formula; space group; case; theory; V/N [Å³ per atom]
RaMgPH; P3m1; ε_biax = +0.5% in the (0001) plane; HSEsol; 22.0
ordered Sn₀.₅Ge₃.₅C; I4̄m2; ε_biax = +2% in the (100) plane; vdW-DF3-opt1; 19.6
Au₂Sb; Fm3̄m; -; OFR2; 22.6
HfPd5Zn; P4/mmm; -; DFT-r2SCAN; 16.0
Ge₃O₄; P2₁/c; -; r2SCAN+rVV10; 12.7
In2GaAlAs3P; Cm; +1% biaxial strain in the (001) plane; DFT-HSE06; 25.2
In₂Ga₂STe₃; P3m1; -; BEEF-vdW; 34.1
InAlS₃; R3c; -4.5% uniaxial strain parallel to [0001]; PET-OMat-S (machine-learned potential); 19.5